{"compound": "tetragonal WSi2", "space_group": "I4/mmm", "system": "one extra Mg atom, kick-out configuration on an Si site", "method": "DFT (r2SCAN)", "magnetic moment of Mg [μB]": 0, "relaxation volume [Å³]": 22.4, "shortest Mg-Si distance [Å]": 2.24, "shortest Mg-W distance [Å]": 2.49}